Calculated properties

compound, case, method, average Ti–O_alc distance [angstrom], mean length of the Ti–O bonds to the ligand's carboxyl donors [angstrom], average Ti–O distance to the coordinated water molecules [angstrom], number of hydrogen bonds donated to outer-sphere water molecules, number of hydrogen bonds accepted from outer-sphere water molecules
aqueous [Ti(C4H4O6)(H2O)4]⁺ ion, "octahedral, doublet, ligand bound by 1 alcohol O and 1 carboxyl O, protonated at alcohol O and carboxyl O; ligand, in any protonation state: L-tartrate", B3LYP-D4/C-PCM with 12 explicit outer waters, 1.895, 2.106, 2.114, 8, 6